First-principles data

We ran PBEsol on polar orthorhombic (Pca21) HfO2 with La on 6.25% of the cation sites and V on 6.25% of the cation sites (stress-free, one quasi-random Hf28La2V2O64 cell, single domain, axis 1 the long one and 3 along the polarization as counted from fluorite) (remark: not checked against measurements; functionals disagree widely) and found that its piezoelectric constant d33,f of a clamped film (along c) is -3.80 pm/V.
We ran LDA on polar orthorhombic (Pca21) ZrO2 with La on 9.38% of the cation sites and V on 9.38% of the cation sites (stress-free, one quasi-random Zr26La3V3O64 cell, single domain, axis 1 the long one and 3 along the polarization as counted from fluorite) (remark: not checked against measurements) and found that its piezoelectric constant d33,f of a clamped film (along c) is -5.30 pm/V.